First-principles data

| formula | symmetry | method | energy of mixing from Cd3HgS2Se2 and Mg3HgS2Se2 in the Pmm2 structure [meV/atom] |
|---|---|---|---|
| monoclinic ordered Mg$_{0.25}$Cd$_{0.5}$Hg$_{0.25}$S$_{0.5}$Se$_{0.5}$ | No. 6 | mBEEF | 2.041 |